First-principles data

At the PET-OMAD-S (machine-learned potential) level, Au2ZnGeTe4 in I-4 shows an atomic volume of 29.5 Å³ per atom.